Task: estimate the PBE+U result for SrCoGeO4 (space group Pnma).
Answer: net magnetization 0.00 μ_B/atom

Task: estimate the HSE06@PBE result for NaLiClBr (space group R3m).
Answer: calculated Eg (direct) 5.588 eV

Experiment gives WSi2 (P6422) a density of 10.12 g/cm³ (CrSi2 type (C40), X-ray density) and a = 4.614, c = 6.414 Å (hexagonal).
Task: estimate the PBE result for hexagonal WSi2 (space group P6422).
Answer: ρ 9.731 g cm⁻³, average distance from each atom to its closest neighbor 2.581 Å, unit cell dimension a 4.619 Å, cell length c 6.650 Å and average W-site bond length (10 nearest neighbors) 2.637 Å

Task: estimate the LDA result for CdGeO2 (space group P4/nmm) (remark: doubtful).
Answer: hole effective mass mh* harmonically averaged over directions 1.830 m₀

Q: What does LDA give for ordered GaTe0.5Se0.5 (space group P-6m2) (under an applied pressure of 4 GPa)?
A: The mean atomic volume is 23.9 Å^3/atom.

Task: estimate the GFN1-xTB (tight binding) result for InGa2P3 (space group P3m1) (-2% uniaxial strain along [0001]).
Answer: mean atomic volume 23.2 Å^3/atom

Task: estimate the rVV10 result for WMoSe2Te2 (space group P-6m2).
Answer: lowest Γ-point phonon frequency excluding acoustic modes (imaginary reported as negative) 21.59 cm⁻¹

Task: estimate the r2SCAN result for Zn4RhFeO7 (space group P63/mmc).
Answer: net magnetization 0.39 μ_B/atom

Task: estimate the PBE result for a 2D sheet of BiSbSeTe2 (uniaxial strain εyy = +0.8%, y in-plane and ⊥ shortest lattice vector).
Answer: energy difference ΔE with respect to the unstrained lattice 0.366 meV/atom and uniaxial stress (tension positive) 0.462 N/m

Task: estimate the MACE-MPA-0 (machine-learned potential) result for a sheet of HfSnS2Se2 (+1% uniaxial strain along a shortest lattice vector).
Answer: energy difference ΔE with respect to the unstrained lattice 0.763 meV/atom and uniaxial stress (tension positive) 0.589 N/m

Q: What does LAK give for Ta2CO (space group P-6m2) (at 15 GPa)?
A: The electronic DOS in a window of about ±0.2 eV centered on the Fermi energy is 0.030 states/eV per atom.

Task: estimate the rev-vdW-DF2 result for BaCdAsF (space group P4/nmm) (+3% uniaxial strain parallel to [001]).
Answer: calculated band gap 0.97 eV

As measured, unstrained Sb2Se3 (Pnma) has a band gap of 1.2 eV (300 K).
Task: estimate the HSE06@PBE result for Sb2Se3 (space group Pnma) (-0.75% biaxial strain in the (100) plane) (remark: doubtful).
Answer: calculated band gap 1.16 eV

Q: What does HSE06 give for Pb2TiSnO6 (space group Pmm2)?
A: The calculated Eg (direct) is 3.095 eV.

Q: What does PBEsol give for EuMnCoAs2 (space group I-4m2) (-2.4% uniaxial strain parallel to [110])?
A: The net magnetization is 1.40 μ_B/atom.

Q: What does LAK give for ordered Ta0.4Nb0.6C (space group R-3m)?
A: The electronic DOS in a window of about ±0.2 eV centered on the Fermi energy is 0.352 states/eV per atom.